Computed values

HSE06-D3(BJ)//r2SCAN+rVV10 gives the reaction CH3(g) + H* → CH4(g) (abstraction by a radical) at a surface Si atom on H-covered 4H-SiC(0001) (0.98 nm² surface cell) (remark: r2SCAN+rVV10 missed its lab check on barriers) an activation energy from the adsorbed state of 0.12 eV, an ETS − E(separated reactants) of 0.00 eV, an activation energy of the reverse reaction starting from the adsorbed products of 0.93 eV and an energetic span of the reaction path, desorption included (largest rise from any state to a later one) of 0.13 eV. ωB97M-V//r2SCAN+rVV10 predicts that the reaction O-Hf(OMe)3* → O-HfH(OMe)2* + H2C=O (β-hydride elimination; following O-H* + Hf(OMe)4 → O-Hf(OMe)3* + MeOH; the grafted Hf is bonded to one O and one OH of the surface) on α-cristobalite SiO2(101) with 4.9 single silanols per nm² (1.63 nm² cell) (remark: not checked against measurements; the saddle may be that of another motion) has a forward activation energy of 2.39 eV, an activation energy of the reverse reaction starting from the adsorbed products of 0.16 eV and an energetic span of the reaction path, desorption included (largest rise from any state to a later one) of 2.98 eV. r2SCAN+rVV10 gives the etch step *HfBr3 + HBr(g) → *HfBr3-Br + H (on 1 O) (HBr splitting its H-Br bond; once the site has reacted with 3 HBr) on bare amorphous HfO2 (1.19 nm² cell) (remark: not checked against measurements; a higher saddle may lie on the way; a lower path may exist; a surface atom is also pulled from its site; one patch of a glass that a learned potential made; the saddle covers only a later part of the step; the saddle may be that of another motion) an activation energy from the initial state of 0.00 eV, an ETS − E_separated reactants of -0.67 eV and an overall activation energy, taken as the largest climb from any state to a later one of 0.00 eV. optB88-vdW//r2SCAN+rVV10 predicts that the reaction AlMe2(OiPr) → AlMe(OiPr)* + Me* (AlMe2(OiPr) = isopropoxodimethylaluminium) on Cu2O(100) with 5.6×10¹⁴ cm⁻² bridging OH (copper native oxide model) (1.43 nm² supercell) (remark: r2SCAN+rVV10 missed its lab check on barriers; includes a rearrangement of the surface) has an activation barrier from the adsorbed state of 1.15 eV.